At the r2SCAN ΔSCF level, an In atom (with a share of the trapped electrons; neighbours O at 2.13, 2.19, 2.38 and 2.61 Å; nearest metal Zn at 2.94 Å; 2.87 Å from the defect) at interstitial H (charge -1; as a hydroxyl; nearest metals Ga at 2.4 Å, Ga at 2.6 Å, Zn at 2.9 Å, In at 2.9 Å and Zn at 3.0 Å) in amorphous InGaZnO$_{4}$ (remark: not checked against measurements; a learned potential made the glass; it may ionize in a larger cell; metals trap two of the electrons, and in HSE06 such forms are almost never as stable as charge +1; includes a lasting rearrangement of the glass; without the cell's charged background, about 0.2 eV higher per unit of positive charge) shows an In 3d core-level shift (CLS) from the mean In binding energy in the pristine film of -0.94 eV.